Simulation summary

HSE gives the (110) surface of ScZr4Cu (space group P4/mmm) (4.5 Å film) a calculated band gap of 0.00 eV.